Formula  Symmetry  System  Functional  Remark  Result
intermetallic Fe₆PtNi  P4/mmm, No. 123  P4/mmm order with 33% unlike pairs  PET-OMat-S (machine-learned potential)  doubtful: it relaxed to a cell whose proportions differ from the given one's by over 8%  volume per atom 12.3 A^3/atom
RbCuInF₆ (rubidium copper indium fluoride)  P312, No. 149  -  rev-vdW-DF2  doubtful: it includes the strain energy of another functional's geometry  formation enthalpy -2.32 eV/atom
infinite-layer LaNiO₂  -  at 10 GPa  r²SCAN  -  volume per atom 12.4 A^3/atom
ordered WS₀.₅Se₁.₅  P3m1, No. 156  -  r2SCAN+D3(BJ)  -  D_calc 8.874 g cm⁻³; mean NN distance 2.490 Å; unit-cell edge length a 3.265 Å; c lattice constant 12.90 Å; average of the 6 shortest interatomic distances from the W site 2.499 Å